Computed values

4H-CSi, As–O defect pair (As_Si–O_i), 4H, q = -1, Cs symmetry by HSE06 at r2SCAN's lattice -> ⟨d(O–Si)⟩ over 3 Si neighbors of the defect O 1.731 angstrom